With DFT (PBE), we obtain for Ta3C2Si [P-3m1, no. 164] an electronic DOS in a window of about ±0.2 eV centered on the Fermi energy of 0.451 states/eV per atom.

With DFT (PBEsol), we obtain for ordered Sn0.125Ge0.75Si0.125 [Cm, no. 8] an electronic DOS in a window of about ±0.2 eV centered on the Fermi energy of 0.043 states/eV per atom.